trigonal Mg2HgCdTe4 in P3m1 was studied in HSE06+BSE, where its median energy of the optical transitions equals 3.904 eV.
Within HSE06+BSE, beta-SnS ([010] axis strained uniaxially by +1.6%) is found to have a median energy of the optical transitions of 2.790 eV.
tetragonal CuYS2 in P-4m2 was studied in DFT-r2SCAN, where its median energy of the optical transitions equals 5.170 eV.
monoclinic SrAg2SnS3Se in P2_1 was studied in mBJ, where its median energy of the optical transitions equals 5.908 eV.
tetragonal BaCdO2 in P4/nmm (using the BaZnO2 cell parameters) was studied in DFT-r2SCAN, where its median energy of the optical transitions equals 8.461 eV.
Within r2SCAN+D4, monoclinic ordered HgSe0.75S0.25 in Cc is found to have a median energy of the optical transitions of 4.205 eV.
rhombohedral CO2 in R-3m (at p = 0.5 GPa) was studied in mTASK, where its median energy of the optical transitions equals 11.44 eV.
monoclinic BaSn2O3 in C2/c (at p = 2 GPa) was studied in DFT-r2SCAN, where its median energy of the optical transitions equals 4.930 eV.